Computed values

compound, symmetry, case, method, remark, result
wurtzite CdTe, -, "neutral antisite cadmium on the tellurium sublattice (Cd_Te), 36 atoms per supercell", HSE06, -, calculated HOMO-LUMO gap 0.133 eV
rhombohedral MgSnN2, "R3m, No. 160", "neutral antisite magnesium on the tin sublattice (Mg_Sn), 28 atoms per supercell", HSEsol, -, calculated HOMO-LUMO gap 0.569 eV; net magnetic moment of the simulation cell (spin only) 2 μ_B; largest local magnetic moment (spin contribution) 0.883 μ_B
willemite-II Si3N4, -, "neutral interstitial lithium atom (Li_i), 28 atoms per supercell", GFN1-xTB (tight binding), -, calculated HOMO-LUMO gap 0.000 eV
B2 ScRh, Pm-3m, "neutral Rh-on-Sc antisite, 32-atom cell", B3LYP, "doubtful: the moment doesn't fit the electron count, so bands are partly filled on this k-mesh", calculated HOMO-LUMO gap 0.000 eV; net magnetic moment of the simulation cell (spin only) 1.501 μ_B; largest local magnetic moment (spin contribution) 0.967 μ_B